Computed values

crystal & case & method & remark & result \\
\hline
F-covered monoclinic ZrO$_2$($\bar{1}$11), 18.0 F atoms/nm² & reaction Zr* + THF(g) → Zr(THF)* at a top Zr atom (originally bonded to already come out onto the surface, 6.4 Å from its site, and has 6 F), rebuilt surface structure, A$_{cell}$ = 1.33 nm² & RPBE//r2SCAN+rVV10 & not checked against measurements; includes a rearrangement of the surface; the surface has many rebuilt forms, and lower ones may exist; the surface is metastable, as it has a lower form & reaction energy of the ligand's uptake -0.04 eV \\
near-interface Si dangling bond with three O back-bonds at SiO$_2$/Si(110) & within non-crystalline SiO$_2$, 4.3 Å from interface no. 2 & DFT-HSE06 & one site in one model; one charge is only metastable; this method missed its lab check & transition level above valence band of Si (0/-1) 2.01 eV; transition level below conduction band of Si (0/-1) -0.88 eV; transition level above valence band of amorphous SiO2 (0/-1) 5.60 eV; transition level below conduction band of amorphous SiO2 (0/-1) 1.87 eV \\